cesium tetrachloromercurate in Pnma, orthorhombic by r2SCANh => formation energy -1.69 eV/atom
NaP2S6Sm in P21/c, monoclinic by RPBE => formation energy -0.87 eV/atom
cubic spinel cadmium indate by vdW-DF-cx => formation energy -1.54 eV/atom
strontium azide in Fddd, orthorhombic by DFT (PBEsol) => formation energy -0.27 eV/atom [experiment: formation enthalpy = 8.8 kJ/mol, or 0.013 eV/atom (298 K)]
pyrite-type ruthenium disulfide in Pa-3, cubic by r2SCAN+D4 => formation energy -0.75 eV/atom [experiment: formation enthalpy = -47 kcal/mol, or -0.679 eV/atom (298 K)]
blue vitriol (CuSO4·5H2O) by HSEsol => formation energy -1.19 eV/atom [experiment: formation enthalpy = -544.45 kcal/mol for CuSO4(H2O)5 (chalcanthite, 298 K)]
GeS3Sn in P21/c, monoclinic by MS2 => formation energy -0.46 eV/atom
HfPtSn in F-43m by BLYP => formation energy -0.93 eV/atom
CsErZnSe3 in Cmcm by DFT-LDA => formation energy -1.43 eV/atom
CsTe3TmZn in Cmcm, orthorhombic by HSEsol => formation energy -1.27 eV/atom
monoclinic molybdenum dioxide in P21/c, monoclinic by vdW-DF-cx => formation energy -2.05 eV/atom [experiment: formation enthalpy = -588.7 kJ/mol (298 K)]
ottemannite tin sesquisulfide by r2SCAN+D4 => formation energy -0.52 eV/atom [experiment: formation enthalpy = -263.6 kJ/mol (orthorhombic, 298 K)]